[HSE06 on r2SCAN geometries] amorphous InGaZnO4 (cooled at 3 K/ps), O atom (bonded to 2 In and 1 Zn at 1.97 to 2.17 Å), defect-free, quenched sample 1 (remark: such values missed their lab check; a learned potential made the glass): quadrupole coupling C_Q of ¹⁷O = 4.56 MHz